First-principles data

| formula | case | method | remark | ΔE_removal at the most favorable site found, with any ligands drawn from the surface [eV] |
|---|---|---|---|---|
| H adsorbed on clean Pt(111), coverage 15.0 nm⁻² | removal of one surface atom as PtH(g), A = 0.80 nm² per surface cell | rev-vdW-DF2//r2SCAN+rVV10 | not checked against measurements; a rebuilt layer, which a real surface needn't reach; an upper bound | 5.86 |
| initially bare anatase TiO2(101), after replacing 2.6 O per nm² by 2 Cl each | removal of one surface atom as TiCl4(g), 1.16 nm² cell | r2SCAN+rVV10 | not checked against measurements; an upper bound | 6.22 |